Calculated properties

As₂Ga₃N (Cmc2₁) | LDA | volume per atom: 18 A^3/atom
Mo₄TaTi (Cmmm) | PET-OMAD-S (machine-learned potential) | volume per atom: 16 A^3/atom
Cs2TcBr6 (Fm-3m), (110) surface, 14.8 Å film | r²SCAN+SOC | workfunction: 5.5 eV
HfIrSn(110) surface (F-43m), 4.5 Å thick film | mBEEF | workfunction: 4.4 eV
B2 CuPd (Pm-3m) | LDA | D(E) averaged from about 0.4 eV below to about 0.4 eV above EF: 1.130 states/eV per atom
Mn₂O₈WZr (Cmmm) | HSE06 (remark: not the ground state) | largest local magnetic moment (spin contribution): 3.529 μ_B
Pd3In (Pm-3m) | PBEsol+DMFT | highest long-lived on-site d-electron moment in the paramagnetic (PM) phase: 0.030 μ_B | maximum equal-time d-shell moment: 0.672 μ_B
ZrTi2Nb6 (C2/m), (010) surface, 9.2 Å film | PET-MAD-S 1.6 (machine-learned potential) | surface energy: 2.0 J m-2